| compound | space group | system | functional | remark | result |
|---|---|---|---|---|---|
| (100) AgCl surface | - | reaction Ag(TMEDA)* + Cl* → Ag vacancy + AgCl(TMEDA)(g) (TMEDA = tetramethylethylenediamine) at a top Ag atom (originally bonded to 4 Cl), 1.81 nm² cell | RPBE//r²SCAN+rVV10 | not checked against measurements; the whole slab distorted, so it may not be the real surface | E_des of the etch product -0.44 eV |
| 2H-WSe₂ | - | lanthanum replacing tungsten (La(W)) | r²SCAN+rVV10 with HSE06 band edges | the carriers may be the host's own; not converged with the cell's size; unreliable, as a larger cell changes the relaxation energy greatly; this method missed its lab check on levels | relaxation energy for electron capture in charge state 0 0.11 eV |
| monoclinic HfO₂ | - | scandium replacing hafnium next to tantalum replacing hafnium (Sc(Hf)–Ta(Hf)), charge +1, spin 1/2, about C1 symmetry, nucleus: Hf with 7 O at 2.04 to 2.21 Å, 2.14 Å from the atom with the most spin | DD-PBE0 on HSE06 geometries | - | spin-up minus spin-down electron count in the atom's Voronoi cell -0.013 electrons |
| splitting of surface-bound SiH₂I₂ into surface-bound SiH₂I and one iodine adatom on the Si termination of C54-TiSi₂(111) precovered with CH₃ at an areal density of 10.3 nm⁻² | - | 1.36 nm² cell | harmonic transition-state theory on rev-vdW-DF2 | this method missed its lab check on clean surfaces' barriers; the layer has a lower arrangement that the search missed; the surface itself rearranges; counts from the reactant's rearranged layer; may include a further rebuilding of the surface; the barrier may be too low, as DFT didn't follow the whole path | log10 of the reactive sticking coefficient at 300 °C, neglecting site blocking by the layer -14.6 |
| Ti₂N | P4₂/mnm | vacancy-assisted sodium migration, on Ti's site, paired with a vacancy of Ti | optB86b-vdW on r²SCAN geometries | not checked against measurements | solute–vacancy binding energy (positive = attractive) 0.32 eV |
| ordinary As-As bond with 2 additional hydrogen atoms close to the interface between an Al₂O₃ overlayer and As-terminated In₀.₅Ga₀.₅As(001) | - | 1.2 Å into the In0.5Ga0.5As from interface 2, the lower As-terminated (001) face of In0.5Ga0.5As against Al2O3 | HSE06 | one site in one model; the passivant doesn't stay bonded at the defect; its depth differs with its charge | total spin magnetic moment (q = +2) 0.00 Bohr magnetons |
| zinc-blende InP | F-43m | P on In's site next to P on In's site, charge +2, Cs symmetry, local vibrational mode: the 7th highest of 12 found about its light atoms, mostly of atoms other than the defect's P and P, in a phonon gap | r2SCAN | the defect has a further local mode, which wasn't calculated; further local modes may be missing; may depend on the cell's size and k-points | modal kinetic energy fraction (one P at 2.25 Å from the defect P) 0.32; modal kinetic energy fraction (one P at 2.23 Å from the defect P) 0.28; fractional contribution to the mode's kinetic energy from one P neighbor 2.28 Å from the defect P (top contributor of 2 such neighbors) 0.13; mode localisation by kinetic energy fraction on the more weakly participating of 2 P neighbours 2.28 Å from the defect's P 0.13 |
| amorphous Ga-Zn oxide (Ga:Zn = 5:1) | - | O atom (neighbours Ga at 1.87 Å (which has 5 O), Zn at 1.90 Å (3 O), Ga at 1.92 Å (6 O)), defect-free, quenched sample 4, 1 eV broadening, energy scale calibrated to ZnO's measured peak | r²SCAN with a full core hole | not checked against measurements; a learned potential made the glass | O K-edge absorption cross section at the 1st of 3 peaks 1.12 Mb; absolute height of the 2nd of 3 peaks in the oxygen K-edge absorption spectrum 0.70 Mb; O K-edge XANES intensity at the top of peak 3 of 3 (as a cross section) 0.83 Mb |
| surface step Al(N(CH₃)₂)Br₂* → AlBr₂* + N(CH₃)₂* on ZrAl₃(110) (D023 structure, Al-terminated) | - | - | harmonic transition-state theory on rev-vdW-DF2 | this method missed its lab check on barriers | log10 of the forward rate coefficient in s⁻¹ at 200 °C 5.5; log10 of the forward rate coefficient in s⁻¹ at 300 °C 6.9; log10 of the forward rate coefficient in s⁻¹ at 400 °C 7.9; log10 of the reverse rate coefficient in s⁻¹ per surface site at 300 °C, for unit coverages of the reacting species 6.2; log10 of the reaction probability per gas-surface collision at 300 °C 0.0 |
| Si-I | - | substitutional tin atom next to interstitial nitrogen (Sn(Si)–Nᵢ), net spin 0 μB at charge +1 and 1 μB at charge 0 | r2SCAN | from an extrapolated curve; such barriers missed their lab check, and real ones can be far lower | classical thermal barrier for electron capture from the 1D configuration-coordinate model, starting charge state +1 0.37 eV |
| reaction Rh(acac)(cod)* + O* → Rh(cod)* + CH3C(O)2CHC(CH3)O* on Rh(100) | - | acac: acetylacetonate, cod: 1,5-cyclooctadiene | harmonic transition-state theory on optB88-vdW//rev-vdW-DF2 | the same calculation in rev-vdW-DF2 missed its lab check on barriers; only an estimate, as no saddle converged | log10 of the forward rate coefficient in s⁻¹ per surface site at 200 °C, for unit coverages of the reactants 4.8; log10 of the forward rate coefficient in s⁻¹ per surface site at 300 °C, for unit coverages of the reactants 6.1; log10 of the forward rate coefficient in s⁻¹ per surface site at 400 °C, for unit coverages of the reactants 7.0; log10 of the reverse rate coefficient in s⁻¹ per surface site at 300 °C, for unit coverages of the reacting species 8.8 |
| non-crystalline HfSiO₄ | - | reaction Si-O + NH3 → Si-NH2 + H-O of one molecule with one Si-O bond, lowest found in a search over such bonds | r²SCAN on r²SCAN+rVV10 geometries | barely checked against measurements; a learned potential made the glass; probably about 0.2 eV too low, to judge by coupled cluster on molecules; the search is unsure in glasses with a metal; the attacked bond doesn't fully break | saddle-point energy (isolated molecule + pristine glass taken as zero) 0.21 eV |